DFT results

beta-NaFeO2-type lithium indium selenide(010), slab thickness = 4.3 Å | PBE+D3 (remark: doubtful: it includes the strain energy of another functional's geometry) | E$_{surf}$ 0.5 J m-2
SiGe$_5$N$_8$ (#6) | DFT (LDA) (remark: doubtful: it includes the strain energy of another functional's geometry) | E$_f$ -0.6 eV atom⁻¹
CdZn5STe5 (P3m1), Al substituting for Cd, 1 in 4 | DFT-r2SCAN | substitution energy E$_{sub}$ 0.9 eV
Ge$_2$STe(010) (#8), slab thickness = 10.0 Å | DFT-HSE06 | theoretical band-gap energy 0.9 eV
CoNi$_2$Si$_6$ (#71) | PET-OMat-S (machine-learned potential) | V/N 13 Å³ per atom
Mo$_5$As$_4$ (#87) | DFT-r2SCAN | density of electronic states g(E) within roughly 0.4 eV on either side of the Fermi level 0.444 states/eV per atom
SiGe$_3$O$_8$ (#5) | HSE06+D3(BJ) (remark: doubtful: it includes the strain energy of another functional's geometry) | ΔH$_{mix}$ relative to SiO$_2$ (P41212) and GeO$_2$ (P41212) 4.372 meV/atom
SnGe(0001) (#166), 21.5 Å film with H-terminated surfaces | MACE-MPA-0 (machine-learned potential) | surface energy referenced to the bulk and molecular H$_2$ 0.306 J m-2
Cd2SSe (R-3m), (11-20) surface, 7.8 Å film | DFT-PBEsol | E$_{surf}$ 0.6 J m-2
MgSnI$_6$, nanosheet | DFT-PBE | EA 5.4 eV
Al$_5$P$_3$As$_2$, (100)-oriented film, parent-cubic {110} orientation, with a thickness of about 8 Å | r²SCAN+D4 | theoretical lowest direct bandgap 1.708 eV
ZnO (P42/mnm), (110) surface, 9.8 Å film | r²SCAN+D3(BJ) | EA 4.5 eV [experiment: ZnO (wurtzite, P63mc): electron affinity 4.35 eV]
B1 lutetium monoselenide | DFT-PBEsol | E$_f$ -1.7 eV atom⁻¹
MgZnO$_2$ (#31), neutral zinc on the magnesium site (Zn$_\text{Mg}$), supercell of 32 atoms | DFT (LDA) | theoretical largest gap near E$_F$ 1.617 eV | theoretical energy of the lowest unoccupied state relative to the highest occupied state 1.617 eV [experiment: Mg0.5Zn0.5O (alloy): band gap 4.5 eV (film, metastable solid solution)]
Mg2SnSiN4 (I-4), (100) surface, 9.5 Å film | DFT-PBE | mean nearest-neighbour distance 1.873 Å | vertical distance between the film's topmost and bottommost nuclei 8.739 Å | shortest interatomic distance 1.722 Å
Ge$_2$SiN$_4$ (#160) | HSE06@PBE | theoretical largest gap near E$_F$ 3.185 eV | theoretical energy of the lowest unoccupied state relative to the highest occupied state 3.185 eV
GaAlP$_2$ (#31) | MACE-MPA-0+D3(BJ) (machine-learned potential) | E$_f$ -0.5 eV atom⁻¹
NbSiC$_2$(11$\bar{2}$0) (#186), slab thickness = 6.4 Å | DFT-PBE | density of electronic states g(E) within roughly 0.2 eV on either side of the Fermi level 0.322 states/eV per atom
Al2In4P2As3Sb (P1) | DFT-PBEsol (remark: doubtful: the gap is so narrow that the bands may be inverted) | m$_h$* (harmonic average over directions) 0.108 m_e
Ge$_2$Si (#6), silicon-site boron (B$_\text{Si}$) (site 2 of 4), 1/8 substitution | rVV10 | theoretical largest gap near E$_F$ 0.362 eV | theoretical energy of the lowest unoccupied state relative to the highest occupied state 0.000 eV
Be$_3$CuO$_4$ (#38), oxygen-site chlorine (Cl$_\text{O}$) (next to 4 Be), 1/16 substitution | DFT-PBE | a 2.793 Å | lattice parameter b 6.772 Å | lattice parameter c 7.531 Å | ⟨d⟩ from the doped site to its 4 NNs 2.170 Å | relative change in volume per atom 5.219 %
Pb4S2SeTe (P2/m) | DFT-PBE | theoretical largest gap near E$_F$ 0.317 eV | theoretical energy of the lowest unoccupied state relative to the highest occupied state 0.317 eV
GeSiO$_4$(100) (#65), slab thickness = 6.1 Å | PBE+D3 | E$_{surf}$ 1.3 J m-2
NbW$_3$Se$_8$ (#25) | r²SCAN+rVV10 | density of electronic states g(E) within roughly 0.4 eV on either side of the Fermi level 0.240 states/eV per atom
TaNb$_3$Cr$_8$ (#156) | MACE-MPA-0 (machine-learned potential) | Hill shear modulus 67.09 GPa | polycrystalline Young's modulus (Hill) 181.8 GPa | max. Γ phonon freq. (computed cell) 276.9 cm-1 | ΔH$_{mix}$ relative to TaCr$_2$ (P63/mmc) and NbCr$_2$ (P63/mmc) 1.624 meV/atom | isotropic Poisson ratio (VRH) 0.355 | longitudinal sound speed in the polycrystalline material 5.891 km/s
ThAl$_4$C$_4$ (#87), neutral thorium on the aluminum site (Th$_\text{Al}$), supercell of 27 atoms | DFT-r2SCAN | density of electronic states g(E) within roughly 0.4 eV on either side of the Fermi level 0.103 states/eV per atom
NbIrSi(001) (#62), slab thickness = 10.9 Å | DFT (LDA) | density of electronic states g(E) within roughly 0.2 eV on either side of the Fermi level 0.711 states/eV per atom
Mn$_2$GaAlSn$_2$ (#99), neutral missing tin atom (v$_\text{Sn}$) (next to 4 Al, 1 Ga and 4 Mn), 24-atom cell, chemical potentials of the pure elements | DFT-PBEsol | E$_{form}$ 2.1 eV
Ti$_3$Se$_4$(0001) (#176), slab thickness = 8.9 Å | DFT-PBE | E$_{vac}$ − E$_F$ 4.5 eV
In$_2$ScAlO$_6$ (#146) | MACE-MPA-0 (machine-learned potential) | bulk modulus B$_0$ 170 GPa
As4SeS (P3m1), Br substituting for Se (site 2 of 2), 1 in 6 | DFT-PBEsol (remark: doubtful) | density of electronic states g(E) within roughly 0.4 eV on either side of the Fermi level 0.337 states/eV per atom
Ta$_2$CAl(11$\bar{2}$0) (#166), slab thickness = 4.6 Å | DFT-PBEsol | E$_{surf}$ 2.8 J m-2